First-principles data

When Ba₂H₂S in P-3m1, #164 (at 4.5 GPa) is calculated with r2SCAN, the volume per atom is 23.4 Å³/atom.
We ran PBEsol+SOC on Fe₂MgO₃ in Immm, #71 and found that its net magnetic moment μ is 1.33 Bohr magnetons per atom.
We ran MACE-MPA-0 (machine-learned potential) on AlAu₂CaMg in I-4m2, #119 and found that its lowest ω_opt(Γ) (< 0 if imaginary) is 62.68 1/cm.
Experimentally, CsNO3 (P31) has a formation enthalpy of -506 kJ/mol (298 K). We ran RPA@r2SCAN on caesium nitrate in R32, #155 (remark: doubtful: it includes the strain energy of another functional's geometry) and found that its formation energy per atom is -0.96 eV atom⁻¹.
We ran BEEF-vdW on Ag₂SeSiTe₂ in Cmc2₁, #36 and found that its computed smallest valence-to-conduction band gap at the same k-point is 0.696 eV.
When Au₂MnSe₄Zr in Fmm2, #42 is calculated with HISS (remark: doubtful), the orientationally averaged effective hole mass (harmonic average) is 0.866 m0.
We ran r2SCAN on Mg2SiGeO6 in C2/m and found that its average distance between Si and its 6 nearest neighbours is 1.814 angstrom and its average distance between Ge and its 6 nearest neighbours is 1.896 angstrom.
When FeRhSi₂ in P4/mmm, #123 is calculated with PBEsol, the v_L (polycrystal) is 6.214 km/s, the polycrystalline transverse sound velocity is 2.406 km/s and the Debye temperature (elastic) is 358.2 K.
When In₂O₈SbW in Cmmm, #65 is calculated with r2SCAN-L, the computed VBM–CBM gap is 0.00 eV.
We ran PBEsol on Mn₅Pd in P4/mmm, #123 (remark: doubtful) and found that its volume per atom is 11.5 Å³/atom.
When BaIn₄O₈Sr in P-31m, #162 is calculated with RS-DDH, the computed VBM–CBM gap is 3.56 eV.
We ran LDA on cadmium diarsenide in I4₁22, #98 (+1.6% uniaxial strain along [001]) and found that its volume per atom is 24.0 Å³/atom.
When Ag₃GaMg₄ in P4/mmm, #123 is calculated with MS-B86bl, the density of electronic states g(E) within roughly 0.2 eV on either side of the Fermi level is 0.269 states/eV per atom.
When inverse Heusler Fe2CoSi in F-43m is calculated with HSE06 (remark: doubtful: the run may have ended in a false, metastable or unconverged electronic or spin state; without LO-TO splitting), the highest Γ-point phonon frequency is 315 1/cm.
We ran PBEsol on Ba₂BiO₆Sc in R-3, #148 and found that its a-axis lattice constant is 5.904 angstrom, its cell parameter along the c axis is 14.43 angstrom, its ρ is 7.144 g/cm^3 and its mean nearest-neighbour distance is 2.230 angstrom.
When AlCuPt₂ in P4/mmm, #123 is calculated with r2SCAN, the bulk modulus K is 220 GPa.